First-principles data

r²SCAN molecular dynamics gives the Si knock-on in silica (α-quartz type, 4-fold O coordination, 180 atoms per supercell, 0 K, a single 61.6 eV knock-on event about 3° off [10-10], at 50° to the vector to a bonded atom, aimed 1.0 Å wide of the O atom 4.0 Å downrange) (remark: may depend on what counts as a vacant site) a number of vacant O sites left of 0.00 and a number of vacant Si sites left of 1.